First-principles data

DFT (PBEsol) run on NaLiZrSe3 (space group C2/m, No. 12), +1.6% biaxial strain in the (001) plane, other dimensions held finished: frequency of the lowest Γ-point optical mode (negative values denote imaginary frequencies) = 55.28 cm-1
HSE06 hybrid DFT run on Z-phase TaCrN (space group P4/nmm, No. 129), -0.5% biaxial strain in the (100) plane finished: calculated band gap = 0.00 eV
DFT-LDA run on Sc2HfCu (space group P4/mmm) finished: volume per atom = 18.5 Å3/atom
r2SCAN meta-GGA run on Cs2Rb2OIBr (space group I4mm, No. 107) finished: frequency of the lowest Γ-point optical mode (negative values denote imaginary frequencies) = 30.87 cm-1, ε_∞ (isotropic average) = 2.731, directionally averaged long-wavelength refractive index = 1.653
MS-PBEl run on YPtAuAg (space group I-4m2, No. 119), +0.5% uniaxial strain along [001] finished: density of states within about 0.2 eV of the Fermi energy = 0.359 states/eV per atom, average electron speed at the Fermi level = 5.888 10⁵ m/s, strain energy E_s = 0.107 meV/atom, axial stress under uniaxial loading (tensile positive) = 0.551 GPa
PBEsol+DMFT run on Co2LiSn (space group Fm-3m), on the lattice of Co2FeSn finished: maximum long-time d-shell magnetic moment in the paramagnetic phase = 0.294 Bohr magnetons, largest instantaneous d-shell magnetic moment = 1.421 Bohr magnetons, quasiparticle mass enhancement = 1.724
DFT (PBEsol) run on Sc2AsSe (space group C2/m, No. 12) finished: density of states within about 0.4 eV of the Fermi energy = 0.417 states/eV per atom
PBE0-1/3 run on Hf3ZrSe8 (space group P-3m1, No. 164), at 2 GPa finished: calculated band gap = 1.83 eV
DFT (PBEsol) run on TaAu (space group Cmme) finished: volume per atom = 17.2 Å3/atom
PET-MAD-S 1.6 (machine-learned potential) run on Pd5Zn (space group P-62m, No. 189) finished: compression modulus = 164 GPa
r2SCAN meta-GGA run on ZrVSn (space group I4/mmm, No. 139) finished: volume per atom = 19.6 Å3/atom
DFT (PBEsol) run on MgSn2ZnTe4 (space group C2/m, No. 12) finished: enthalpy of formation = -0.37 eV atom⁻¹
MACE-MPA-0 (machine-learned potential) run on Nb2CoSi2 (space group Immm, No. 71) finished: G_H = 130.0 GPa, E_Hill = 323.1 GPa, Poisson's ratio ν_H in the Hill approximation = 0.243, longitudinal sound speed in the polycrystalline material = 7.374 km s⁻¹, polycrystalline transverse sound velocity = 4.298 km s⁻¹, θ_D from the mean sound velocity = 586.1 K
r2SCAN+SOC run on IrAuSn4 (space group P4/mmm, No. 123) finished: density of states within about 0.2 eV of the Fermi energy = 0.349 states/eV per atom
r2SCAN meta-GGA run on zincblende beryllium selenide, at 10 GPa finished: static k value = 7.0
HISS run on Cu4Zr2Se3S3 (space group Cm) finished: electron effective mass = 0.73 mₑ